Si (Fd-3m), Co interstitial at the 90° Shockley partial dislocation, Burgers vector 1/6⟨112⟩, line along ⟨110⟩, glide plane (111), core structure: glide set, with the single-period reconstruction, one defect per 15.4 Å of line by r²SCAN -> Co nearest-neighbour distance at the dislocation core (q = 0) 2.21 Å, net atomic charge of Co at the dislocation core from Löwdin population analysis, charge state 0 0.48 e, Hirshfeld magnetic moment of Co at the dislocation core in charge state 0 0.58 Bohr magnetons, distance r from the core center, most stable site, charge state 0 1.6 Å, ΔV/V (Voronoi) of its most favorable site in the clean core (q = 0) -1.7 %
ordinary-density a-SiO2 from a bond-switching model, with one extra Co atom, q = 0, average of the lowest-energy sites of the cells by r²SCAN (remark: this method missed its lab check; the glass is a bond-switching model) -> NN distance around Co 1.75 Å
an extra Co atom in amorphous Y2Si2O7, charge +2, mean over cells' lowest sites by r²SCAN (remark: this method missed its lab check; a learned potential made the glass) -> NN distance around Co 1.95 Å
interstitial Co in amorphous As2Se3, q = 0, average of the lowest-energy sites of the cells by r²SCAN (remark: this method missed its lab check; a learned potential made the glass; the guest binds to a flaw of the glass in some cells) -> NN distance around Co 2.32 Å
C (Fd-3m), Co dopant on the C lattice site at the Shockley partial with 30° between its line and Burgers vector, Burgers vector 1/6⟨112⟩, line along ⟨110⟩, glide plane (111), core structure: glide set, with its core atoms paired along the line, one defect per 10.1 Å of line by r²SCAN -> distance between cobalt and its closest atom in the bulk, charge 0 1.73 Å, Löwdin partial charge of Co in the bulk for the 0 charge state 0.88 e, local magnetic moment of Co in the bulk host, charge state 0 (Hirshfeld partitioning) 0.50 Bohr magnetons, defect-induced volume change upon relaxation in the bulk, charge 0 7.9 Å3